r2SCAN meta-GGA gives F6TaTl (R-3) (remark: doubtful) an effective mass of electrons of 3.62 m₀.

optPBE-vdW gives stannite-type Ag2GeS4Zn an effective mass of electrons of 0.11 m₀.

GGA-PBEsol gives AgGaMgS4Zn (I-4) an effective mass of electrons of 0.19 m₀.

r2SCAN meta-GGA predicts that ordered Si0.75Ge0.25N (Pm) has an effective mass of electrons of 0.43 m₀.

r2SCAN meta-GGA predicts that HfN2O4TiY2 (C2) has an effective mass of electrons of 0.87 m₀.

rVV10 predicts that F2O2Pb2Sr (C2/m) has an effective mass of electrons of 0.78 m₀.

optB88-vdW predicts that NaLiAu2Pb2Te4 (P2) has an effective mass of electrons of 0.25 m₀.

TASK predicts that AgSrTe3Y (Cmcm) has an effective mass of electrons of 0.61 m₀.

r2SCAN meta-GGA gives Cs2SSe3Sn2Sr (Cm) an effective mass of electrons of 0.40 m₀.

GGA-PBEsol gives Cd3Mg2STe4 (Imm2) an effective mass of electrons of 0.12 m₀.

N12-SX predicts that Sr2PtH4 (I4/mmm) has an effective mass of electrons of 0.34 m₀.

DFT-LDA gives AgBiW2O8 (I-4) an effective mass of electrons of 1.23 m₀.

HSE06 hybrid DFT gives Ag2GeS4Si (Fmm2) an effective mass of electrons of 0.40 m₀.

r2SCAN meta-GGA gives FeTeSe (Pmn21) an effective mass of electrons of 1.40 m₀.

vdW-DF3-opt2 gives Mg2STe3Zn2 (Cm) an effective mass of electrons of 0.16 m₀.

GGA-PBEsol gives F6MgSn (Fm-3m) an effective mass of electrons of 0.61 m₀.

OFR2 predicts that LaCu2InO4 (P-3m1) has an effective mass of electrons of 0.44 m₀.

GGA-PBEsol gives BaLi2Se2 (P-3m1) an effective mass of electrons of 0.61 m₀.

DFT-LDA predicts that Ba2AuP (R-3m) has an effective mass of electrons of 0.27 m₀.

GGA-PBEsol predicts that Al2In2GaN5 (R-3m) has an effective mass of electrons of 0.29 m₀.

r2SCAN+D4 gives Mg3Zn2O5 (C2/m) an effective mass of electrons of 0.31 m₀.

BEEF-vdW predicts that O2SrZn (P3_121) has an effective mass of electrons of 0.37 m₀.

AM05+U predicts that Na2ZnSnSeS3 (Cm) has an effective mass of electrons of 0.25 m₀.

WC predicts that Ag2Ga2STe3 (C2) has an effective mass of electrons of 0.07 m₀.

MGGAC predicts that Br4Ca2I2KNa (Amm2) has an effective mass of electrons of 0.88 m₀.

vdW-DF3-opt1 gives CaO3Zr (R-3) an effective mass of electrons of 1.91 m₀.

GGA-PBEsol gives MgGeAs2 (Pna21) an effective mass of electrons of 0.08 m₀.

WC predicts that Al3AsSb2 (I-4m2) has an effective mass of electrons of 0.13 m₀.

EV93 predicts that Cd2InN4P (Pmn2_1) has an effective mass of electrons of 0.20 m₀.

GGA-PBEsol predicts that Ag2AlBSe4 (I-4) has an effective mass of electrons of 0.13 m₀.

HSE06 hybrid DFT gives LuO6Sc3 (R3) an effective mass of electrons of 1.82 m₀.

r2SCAN meta-GGA gives Al6TeO12 (R-3) an effective mass of electrons of 0.57 m₀.